First-principles data

According to PBE, iron cobalt boride (FeCoB2) [Pmma] (1:1 superlattice) has a mean distance from Fe to its 7 nearest neighbours of 2.125 Å.